With PBEsol on r2SCAN+rVV10 geometries, we obtain for La in place of Hf paired with a vacancy of O at the 180° domain wall on (100) in polar orthorhombic (Pca21) Hf0.5Zr0.5O2 (with the tetragonal pattern reversed and the polar layers in register, cations ordered in planes that alternate along c, charge +1, defect at (0, 0, 0) and (-0.25, -0.25, 0.25) of the non-polar parent's cell, 3-fold O site, one defect per 51 Å² of wall, wall moving with oxygen crossing the cation plane) (remark: not checked against measurements) a pristine-wall migration barrier for the same area of wall of 0.116 eV.